DFT results

[MS1] Al7As6Sb (space group R3m), neutral H in an interstitial position (H_i), vs. pure elements, 42 atoms/cell (remark: doubtful: it includes the strain energy of another functional's geometry): formation energy = 1.6 eV
[rVV10] Mo4SSeTe6 (space group Cm), neutral Se-on-Te antisite defect (Se_Te) (site 3 of 6), vs. pure elements, 24 atoms/cell: formation energy = -0.6 eV
[DFT-HSE06] Sn3Ge3Si4 (space group Cm), neutral Ge vacancy (next to 1 Ge, 1 Si and 2 Sn), 30-atom cell, from the pure elements (remark: doubtful: it includes the strain energy of another functional's geometry): formation energy = 2.7 eV
[DFT-PBEsol] Hf4C2SiGe (space group P-6m2), neutral Hf monovacancy (V_Hf) (site 2 of 2), vs. pure elements, 32 atoms/cell (remark: doubtful): formation energy = 4.9 eV
[DFT-HSE06] WTi2 (space group I4/mmm), neutral W monovacancy (V_W), supercell of 27 atoms, under titanium-rich conditions (remark: doubtful: it includes the strain energy of another functional's geometry): formation energy = 2.5 eV
[SevenNet-0 (machine-learned potential)] BaGeP2 (space group I-42d), neutral P monovacancy (V_P), vs. pure elements, 32 atoms/cell: formation energy = 0.5 eV
[SevenNet-0 (machine-learned potential)] Ga2InCa5 (space group Fmmm), neutral Ca-on-Ga antisite defect (Ca_Ga), vs. pure elements, 32 atoms/cell: formation energy = 1.7 eV
[DFT-HSE06] Zr3CN2 (space group P-6m2), neutral C monovacancy (V_C), vs. pure elements, 36 atoms/cell (remark: doubtful: it includes the strain energy of another functional's geometry): formation energy = 0.9 eV
[DFT-HSE06] SnVNb14 (space group P4/mmm), neutral Nb monovacancy (v_Nb) (site 1 of 5), vs. pure elements, 32 atoms/cell (remark: doubtful: it includes the strain energy of another functional's geometry): formation energy = 2.6 eV
[DFT-HSE06] Fe2NiZnN (space group P4/mmm), neutral Ni vacancy, 30-atom cell, from the pure elements (remark: doubtful: it includes the strain energy of another functional's geometry): formation energy = 1.3 eV
[DFT (LDA)] Ge6SSe4Te (space group P3m1), neutral S-on-Se antisite defect (S_Se) (site 1 of 4), vs. pure elements, 36 atoms/cell (remark: doubtful: it includes the strain energy of another functional's geometry): formation energy = -0.3 eV
[DFT-r2SCAN] ordered Ta1.5Nb1.5Pt (space group R32), neutral Pt-on-Nb antisite defect (Pt_Nb), vs. pure elements, 32 atoms/cell: formation energy = -0.5 eV
[DFT-HSE06] InCuTe2 (space group R3m), neutral Te-on-In antisite defect (Te_In), vs. pure elements, 28 atoms/cell (remark: doubtful: it includes the strain energy of another functional's geometry): formation energy = 2.3 eV
[mBEEF] ordered AlAs0.75Sb0.25 (space group P3m1), neutral Li in an interstitial position (Li_i), vs. pure elements, 64 atoms/cell (remark: doubtful: it includes the strain energy of another functional's geometry): formation energy = 0.8 eV
[DFT (LDA)] InHf4GeN2 (space group P-6m2), neutral N monovacancy (V_N), vs. pure elements, 32 atoms/cell (remark: doubtful: it includes the strain energy of another functional's geometry): formation energy = 5.3 eV
[OFR2] NbTi2CN2 (space group I4/mmm), neutral C self-interstitial (C_i), vs. pure elements, 30 atoms/cell (remark: doubtful: it includes the strain energy of another functional's geometry): formation energy = 4.7 eV
[r²SCAN+D3(BJ)-ATM] Sn3Pd4SrBa2 (space group P-4m2), neutral Sn monovacancy (V_Sn) (5-fold site), vs. pure elements, 30 atoms/cell (remark: doubtful: it includes the strain energy of another functional's geometry): formation energy = 2.6 eV
[r²SCAN+rVV10] Cd4BeSSe4 (space group R3m), neutral Se monovacancy (V_Se) (site 3 of 4), vs. pure elements, 40 atoms/cell: formation energy = 2.8 eV
[DFT-PBEsol] ScPb2BiO6 (space group P21/c), neutral Pb vacancy, 40-atom cell, from the pure elements: formation energy = 3.6 eV
[DFT-HSE06] Al4Pt2TaTi (space group Pmm2), neutral C in an interstitial position (C_i), vs. pure elements, 32 atoms/cell (remark: doubtful: it includes the strain energy of another functional's geometry): formation energy = 0.4 eV
[DFT-HSE06] CoNiCuSi (space group F-43m), neutral Ni-on-Cu antisite, 32-atom cell, from the pure elements (remark: doubtful: it includes the strain energy of another functional's geometry): formation energy = -0.4 eV
[DFT-PBEsol] Y2Sc3InN6 (space group P2/m), neutral N vacancy (next to 1 In, 3 Sc and 2 Y), 24-atom cell, from the pure elements: formation energy = 2.7 eV
[r²SCAN+SOC] WRb2ClBr5 (space group I4mm), neutral W monovacancy (V_W), vs. pure elements, 36 atoms/cell (remark: doubtful: a missing or small moment may come from starting with too little spin, or none): formation energy = 2.4 eV
[DFT-PBEsol] Ta2NbV3N6 (space group P-6), neutral N vacancy, 36-atom cell, from the pure elements: formation energy = 3.5 eV
[DFT-PBEsol] Au5SiSb (space group P4/mmm), neutral Sb monovacancy (V_Sb), vs. pure elements, 28 atoms/cell (remark: doubtful): formation energy = 0.7 eV
[MACE-MPA-0+D3(BJ) (machine-learned potential)] RuAsP (space group P2/m), neutral As monovacancy (V_As), vs. pure elements, 24 atoms/cell: formation energy = 3.1 eV
[rVV10] HfSbSe4 (space group C2/m), neutral Sb-on-Hf antisite, 36-atom cell, from the pure elements: formation energy = 3.5 eV
[DFT-PBEsol] Si8Ge5Sn3 (space group P1), neutral Si vacancy (site 3 of 8), 32-atom cell, from the pure elements: formation energy = 0.8 eV
[DFT-PBEsol] Cu3Ni8 (space group C2/m), neutral Cu-on-Ni antisite defect (Cu_Ni) (next to 2 Cu and 10 Ni), supercell of 33 atoms, under nickel-rich conditions: formation energy = -0.1 eV
[DFT-HSE06] Sc6O5 (space group C2/m), neutral O monovacancy (V_O) (site 2 of 3), supercell of 33 atoms, under oxygen-rich conditions (remark: doubtful: it includes the strain energy of another functional's geometry): formation energy = 5.8 eV
[BEEF-vdW] Ga3In4Sr (space group P4/mmm), neutral H in an interstitial position (H_i), vs. pure elements, 32 atoms/cell (remark: doubtful: it includes the strain energy of another functional's geometry): formation energy = 1.0 eV
[DFT-r2SCAN] In8P4As3Sb (space group P3m1), neutral Sb-on-P antisite defect (Sb_P) (site 3 of 4), vs. pure elements, 48 atoms/cell: formation energy = 0.4 eV